Simulation summary

Within PBEsol, the (1 1 0) face of Ti4NbCo5 [P4/mmm, No. 123] (8.2-Å-thick slab) is found to have a workfunction of 4.22 eV.